Computed values

HfTiV$_4$Mo$_2$N$_4$ (Pmm2, no. 25), m/n superlattice, m = 1, n = 1
functional: PBEsol+DMFT
largest local d moment surviving at long times in the paramagnet: 0.325 μ_B
largest unscreened (instantaneous) d-shell local moment: 1.855 μ_B
effective mass enhancement: 1.306

TaTiCo$_2$ (P4/mmm, no. 123), m/n superlattice, m = 1, n = 1
functional: MACE-MPA-0 (machine-learned potential)
Hill shear modulus: 18.36 GPa
polycrystalline Young's modulus (Hill): 53.35 GPa
Voigt-Reuss-Hill Poisson ratio ν$_{VRH}$: 0.453
longitudinal sound velocity v$_l$ (polycrystalline): 4.549 km/s
aggregate shear-wave velocity V$_S$: 1.329 km/s
Debye temperature from elastic constants: 187.8 K